With DFT (r2SCAN), we obtain for cubic La3GaO (#221) a 300 K resistivity of 8-nm-wide square nanowires from r2SCAN, corrected for spin-orbit interaction where applicable of 41.4 μΩ cm, an electron transport relaxation time τ_tr at 300 K (Drude model, r2SCAN, incl. any SOC correction) of 10.7 fs, an electrical resistivity due to phonon scattering at 77 K in the Ziman approximation, using r2SCAN with any correction for spin-orbit interaction of 5.67 μΩ cm, a Drude plasma frequency from r2SCAN, SOC-corrected where applicable of 3.95 eV, a (1/ρ)(dρ/dT) of the phonon-limited resistivity at 300 K in r2SCAN with any SOC correction of 0.355 % per K and a ρ_max/ρ_min over directions (r2SCAN, SOC-corrected where applicable) of 1.00.
With DFT (r2SCAN), we obtain for orthorhombic Sc3AlC4 (#71) a 300 K resistivity of 8-nm-wide square nanowires from r2SCAN, corrected for spin-orbit interaction where applicable of 40.9 μΩ cm, an electron transport relaxation time τ_tr at 300 K (Drude model, r2SCAN, incl. any SOC correction) of 18.5 fs, an electrical resistivity due to phonon scattering at 77 K in the Ziman approximation, using r2SCAN with any correction for spin-orbit interaction of 0.99 μΩ cm, a ħω_p (r²SCAN) of 3.30 eV, a (1/ρ)(dρ/dT) of the phonon-limited resistivity at 300 K in r2SCAN with any SOC correction of 0.501 % per K and a ρ_max/ρ_min over directions (r2SCAN, SOC-corrected where applicable) of 1.35.
With DFT (r2SCAN), we obtain for η-Ti4Zn2N a 300 K resistivity of 8-nm-wide square nanowires from r2SCAN, corrected for spin-orbit interaction where applicable of 201.1 μΩ cm, an electron mean free time in the Drude model at 300 K of 12.3 fs, an electrical resistivity due to phonon scattering at 77 K in the Ziman approximation, using r2SCAN with any correction for spin-orbit interaction of 18.78 μΩ cm, a ħω_p (r²SCAN) of 1.55 eV, a (1/ρ)(dρ/dT) of the phonon-limited resistivity at 300 K in r2SCAN with any SOC correction of 0.393 % per K and a ρ_max/ρ_min over directions (r2SCAN, SOC-corrected where applicable) of 1.00.
Calculations on Zr3Zn3N (Fd-3m) with DFT (r2SCAN) yield a 300 K resistivity of 8-nm-wide square nanowires from r2SCAN, corrected for spin-orbit interaction where applicable of 171.5 μΩ cm, an electron transport relaxation time τ_tr at 300 K (Drude model, r2SCAN, incl. any SOC correction) of 10.1 fs, an electrical resistivity due to phonon scattering at 77 K in the Ziman approximation, using r2SCAN with any correction for spin-orbit interaction of 17.62 μΩ cm, a Drude plasma frequency from r2SCAN, SOC-corrected where applicable of 1.95 eV, a phonon-limited TCR at 300 K of 0.379 % per K and a ρ_max/ρ_min over directions (r2SCAN, SOC-corrected where applicable) of 1.00.
With DFT (r2SCAN), we obtain for rhombohedral Sc2N (#166) a 300 K resistivity of 8-nm-wide square nanowires from r2SCAN, corrected for spin-orbit interaction where applicable of 34.0 μΩ cm, an electron mean free time in the Drude model at 300 K of 12.2 fs, an electrical resistivity due to phonon scattering at 77 K in the Ziman approximation, using r2SCAN with any correction for spin-orbit interaction of 2.03 μΩ cm, a ħω_p (r²SCAN) of 3.54 eV, a (1/ρ)(dρ/dT) of the phonon-limited resistivity at 300 K in r2SCAN with any SOC correction of 0.439 % per K and a ρ_max/ρ_min over directions (r2SCAN, SOC-corrected where applicable) of 3.95.
Calculations on rhombohedral Ba4O3 (#166) with DFT (r2SCAN) yield a 300 K resistivity of 8-nm-wide square nanowires from r2SCAN, corrected for spin-orbit interaction where applicable of 87.7 μΩ cm, an electron transport relaxation time τ_tr at 300 K (Drude model, r2SCAN, incl. any SOC correction) of 10.4 fs, an electrical resistivity due to phonon scattering at 77 K in the Ziman approximation, using r2SCAN with any correction for spin-orbit interaction of 14.65 μΩ cm, a Drude plasma frequency from r2SCAN, SOC-corrected where applicable of 2.38 eV, a (1/ρ)(dρ/dT) of the phonon-limited resistivity at 300 K in r2SCAN with any SOC correction of 0.359 % per K and a resistivity anisotropy ρ_max/ρ_min of 3.23.
With DFT (r2SCAN), we obtain for tetragonal Zr4Al2S (#122) (spin-orbit: if heavy) a 300 K resistivity of 8-nm-wide square nanowires from r2SCAN, corrected for spin-orbit interaction where applicable of 97.0 μΩ cm.
Calculations on orthorhombic Zr3AlN (#63) with DFT (r2SCAN) yield a 300 K resistivity of 8-nm-wide square nanowires from r2SCAN, corrected for spin-orbit interaction where applicable of 21.6 μΩ cm, an electron transport relaxation time τ_tr at 300 K (Drude model, r2SCAN, incl. any SOC correction) of 11.1 fs, an electrical resistivity due to phonon scattering at 77 K in the Ziman approximation, using r2SCAN with any correction for spin-orbit interaction of 3.80 μΩ cm, a Drude plasma frequency from r2SCAN, SOC-corrected where applicable of 3.73 eV, a (1/ρ)(dρ/dT) of the phonon-limited resistivity at 300 K in r2SCAN with any SOC correction of 0.389 % per K and a ρ_max/ρ_min over directions (r2SCAN, SOC-corrected where applicable) of 7.54.
Calculations on Ti6N5 (C2/m) with DFT (r2SCAN) yield a 300 K resistivity of 8-nm-wide square nanowires from r2SCAN, corrected for spin-orbit interaction where applicable of 52.4 μΩ cm, an electron transport relaxation time τ_tr at 300 K (Drude model, r2SCAN, incl. any SOC correction) of 11.1 fs, an electrical resistivity due to phonon scattering at 77 K in the Ziman approximation, using r2SCAN with any correction for spin-orbit interaction of 1.90 μΩ cm, a Drude plasma frequency from r2SCAN, SOC-corrected where applicable of 3.41 eV, a (1/ρ)(dρ/dT) of the phonon-limited resistivity at 300 K in r2SCAN with any SOC correction of 0.481 % per K and a ρ_max/ρ_min over directions (r2SCAN, SOC-corrected where applicable) of 1.19.
Calculations on hexagonal Ti10Ga3As3 (#189) with DFT (r2SCAN) yield a 300 K resistivity of 8-nm-wide square nanowires from r2SCAN, corrected for spin-orbit interaction where applicable of 51.7 μΩ cm, an electron mean free time in the Drude model at 300 K of 14.0 fs, an electrical resistivity due to phonon scattering at 77 K in the Ziman approximation, using r2SCAN with any correction for spin-orbit interaction of 9.05 μΩ cm, a ħω_p (r²SCAN) of 2.20 eV, a (1/ρ)(dρ/dT) of the phonon-limited resistivity at 300 K in r2SCAN with any SOC correction of 0.378 % per K and a ρ_max/ρ_min over directions (r2SCAN, SOC-corrected where applicable) of 2.37.
Calculations on cubic Sc2O (#227) (spin-orbit: if heavy) with DFT (r2SCAN) yield a 300 K resistivity of 8-nm-wide square nanowires from r2SCAN, corrected for spin-orbit interaction where applicable of 96.3 μΩ cm.
With DFT (r2SCAN), we obtain for hexagonal Tc2N (#194) a 300 K resistivity of 8-nm-wide square nanowires from r2SCAN, corrected for spin-orbit interaction where applicable of 28.6 μΩ cm, an electron mean free time in the Drude model at 300 K of 6.76 fs, an electrical resistivity due to phonon scattering at 77 K in the Ziman approximation, using r2SCAN with any correction for spin-orbit interaction of 2.15 μΩ cm, a ħω_p (r²SCAN) of 5.35 eV, a (1/ρ)(dρ/dT) of the phonon-limited resistivity at 300 K in r2SCAN with any SOC correction of 0.422 % per K and a ρ_max/ρ_min over directions (r2SCAN, SOC-corrected where applicable) of 1.14.